{"formula": "polar orthorhombic hafnium oxide", "sg": "Pca21, no. 29", "case": "neutral V_O (3-fold site), cell size N_atoms = 24", "xc": "r²SCAN", "calculated widest gap near the Fermi level [eV]": 2.841, "calculated gap between filled and empty levels [eV]": 1.555, "lab value": "undoped HfO2 (phase not stated): band gap = 5.8 eV (approximate)"}
{"formula": "CoVSb", "sg": "F-43m, no. 216", "case": "Ta_V, 1/8 substitution", "xc": "SCAN", "remark": "doubtful: it includes the strain energy of another functional's geometry", "substitution energy [eV]": -0.22}